Simulation summary

NbMo5 (C2/m) was studied in r2SCAN, where its mean interatomic distance between molybdenum and its 8 nearest neighbouring atoms equals 2.745 Å.
NbMoW6 (Pmmn, no. 59) (2 + 2 superlattice) was studied in r2SCAN, where its mean interatomic distance between molybdenum and its 8 nearest neighbouring atoms equals 2.753 Å.